Computed values

[DFT-PBEsol] MgCrF5 (space group C2/c), spins up-down-up-down: net magnetic moment μ = 0.00 Bohr magnetons per atom
[DFT (LDA)] Ti2CrN3 (space group I4/mmm): formation energy per atom = -1.66 eV per atom
[MACE-MPA-0 (machine-learned potential)] zirconium germanate (space group I4_1/amd): isotropic shear modulus μ (Hill approximation) = 76.68 GPa, VRH Young's modulus = 202.6 GPa, stiffness matrix element C11 = 320.9 GPa, stiffness matrix element C12 = 69.29 GPa, stiffness matrix element C13 = 135.8 GPa, stiffness matrix element C33 = 407.3 GPa
[DFT-PBEsol] Hf3Mo2C2N3 (space group R3m), at 2.5 GPa: N(E) within ~0.2 eV of EF = 0.457 states/eV per atom
[DFT-HSE06] SnHfMoS6 (space group P3m1) (remark: doubtful: it includes the strain energy of another functional's geometry): formation energy per atom = -0.82 eV per atom
[DFT-PBEsol] Hf3ZrIn2C2 (space group P-3m1), P-3m1 order with 0% unlike pairs: N(E) within ~0.4 eV of EF = 0.302 states/eV per atom, ΔE vs. P3m1 order = 0.830 meV atom⁻¹
[DFT-PBEsol] Ti3MoAl2 (space group P4/mmm): N(E) within ~0.2 eV of EF = 0.654 states/eV per atom
[LAK] MnP-type iridium monosilicide, +3% uniaxial strain along [010]: N(E) within ~0.2 eV of EF = 0.468 states/eV per atom